Computed values

At the r²SCAN level, orthorhombic RuTaP (Pnma, no. 62) (remark: without LO-TO splitting) shows a maximum zone-center phonon frequency (no LO-TO splitting) of 425 1/cm.
According to r²SCAN+rVV10, rhombohedral DyRbS2 (R-3m, no. 166) (remark: without LO-TO splitting) has a maximum zone-center phonon frequency (no LO-TO splitting) of 280 1/cm.
According to r²SCAN+U, tetragonal VNbO4 (I41md, no. 109) (remark: has imaginary modes; without LO-TO splitting) has a maximum zone-center phonon frequency (no LO-TO splitting) of 818 1/cm.
At the r²SCAN+rVV10 level, orthorhombic thallium monoiodide (remark: without LO-TO splitting) shows a maximum zone-center phonon frequency (no LO-TO splitting) of 73 1/cm.